According to PBEsol, CaHfSb [P4/nmm] has a stiffness matrix element C33 of 116.2 GPa, a stiffness matrix element C44 of 35.32 GPa, an orientationally averaged unscreened plasma frequency of 2.893 eV, an in-plane Drude plasma frequency of 3.480 eV, a direction-averaged ρλ of 29.74 10⁻¹⁶ Ω m² and an in-plane ρ_0 × λ (⊥ c) of 20.47 10⁻¹⁶ Ω m². According to PBEsol, LiBa2AgP2 [P-6m2] has a hole conductivity effective mass (directional harmonic mean) of 0.161 m_0, an isotropic shear modulus μ (Hill approximation) of 34.12 GPa, a VRH-averaged elastic modulus E of 83.71 GPa, a stiffness matrix element C11 of 107.9 GPa and a stiffness matrix element C12 of 29.04 GPa. At the Stillinger-Weber (force field) level, Cd2Zn3SSe4 [R3m] shows an isotropic shear modulus μ (Hill approximation) of 32.46 GPa, a VRH-averaged elastic modulus E of 83.31 GPa, a stiffness matrix element C11 of 115.9 GPa, a stiffness matrix element C12 of 43.48 GPa, a stiffness matrix element C13 of 37.77 GPa and a stiffness matrix element C33 of 107.8 GPa. According to HSE06, AgAlSe4Sn [I-4] has a calculated band-gap energy of 2.1 eV. As measured, AgAlSe4Sn (tetragonal) has a band gap of 1.85 eV. At the PBEsol level, F2KTl [R-3m] shows a hole conductivity effective mass (directional harmonic mean) of 3.062 m_0, an isotropic shear modulus μ (Hill approximation) of 14.49 GPa, a VRH-averaged elastic modulus E of 38.34 GPa, a stiffness matrix element C11 of 52.50 GPa and a stiffness matrix element C12 of 22.75 GPa. At the PBEsol level, Mo3Ru2V6Zn [Immm] shows a compression modulus of 239 GPa. At the PET-MAD-S 1.6+D3(BJ) (machine-learned potential) level, ClCs2F3Pd [Amm2] (remark: without LO-TO splitting) shows a highest phonon wavenumber at q = 0 (without LO–TO splitting) of 499 cm^-1. According to PET-OMAD-S (machine-learned potential), CaAg2Cu4 [I4/mmm] (remark: without LO-TO splitting) has a highest phonon wavenumber at q = 0 (without LO–TO splitting) of 265 cm^-1.